Cu<sub>2</sub>Al<sub>3</sub> [No. 164], +1.2% shear strain between [11-20] and [0001]
functional: r2SCAN
lowest zone-center optical phonon frequency (negative if imaginary): 129.6 cm-1

CaSc<sub>2</sub>Cu<sub>3</sub> [No. 123]
functional: HSE06
volume per atom: 19.1 A^3/atom